crystal	symmetry	system	functional	result
Zr$_2$N$_2$O	No. 139	ε$_{biax}$ = +1.6% in the (001) plane, all other strains zero	LAK	strain energy E$_s$ 8.130 meV atom⁻¹; average of the two in-plane principal stresses (tension taken as positive) 4.774 GPa
tin hafnium oxide SnHfO$_3$	No. 167	-	rSCAN	structural energy difference relative to the R3m form 104.2 meV atom⁻¹